When hexagonal ZnO(11-20) with a tetragonal ScVO<sub>4</sub>(110) overlayer is calculated with r²SCAN+rVV10, the work of separation is 0.691 J/m², the shortest distance across is 1.99 Å and the interface dipole is 0.341 eV.
When trigonal ZrTe<sub>2</sub>(0001) with a hexagonal Ti(0001) overlayer is calculated with r²SCAN+rVV10, the work of separation is 1.95 J/m², the shortest distance across is 2.68 Å and the contact potential is -0.321 eV.
When L12-ordered CuAu<sub>3</sub>(110) with a body-centered cubic Ta(110) overlayer is calculated with r²SCAN+rVV10, the work of separation is 4.16 J/m², the shortest distance across is 2.70 Å and the contact potential is -0.109 eV.
We ran r²SCAN+rVV10 on tetragonal SnO<sub>2</sub>(100) with a hexagonal AcCl<sub>3</sub>(11-20) overlayer and found that its work of separation is 0.671 J/m², its shortest distance across is 2.47 Å and its interface dipole is -0.343 eV.